Calculations on cubic As3 Sb1 Sn4 [No. 221] with DFT (PBEsol) (remark: doubtful) yield an elastic Debye temperature of 252.3 K.
With PET-OMAD-S (machine-learned potential), we obtain for CSi5 [I-4m2] a shear modulus (Hill average) of 62.50 GPa, a Young's modulus (Hill average) of 158.2 GPa, an elastic constant C11 of 194.9 GPa, an elastic constant C12 of 53.50 GPa, an elastic constant C13 of 82.85 GPa and an elastic constant C33 of 187.2 GPa.
Calculations on gamma-titanium aluminide with DFT (r2SCAN) yield a density of states within about 0.2 eV of the Fermi level of 0.780 states/eV per atom, a mean Fermi velocity of 4.153 10⁵ m/s, a Drude plasma energy (mean over directions) of 4.990 eV, a Drude plasma energy (in the basal plane) of 5.175 eV, a Drude plasma energy (along c) of 4.598 eV and a resistivity times mean free path, ρλ (mean over directions) of 9.143 10⁻¹⁶ Ω m².
With DFT (PBEsol), we obtain for B2AsN [P-4m2] an energy of formation of 0.0 eV/atom.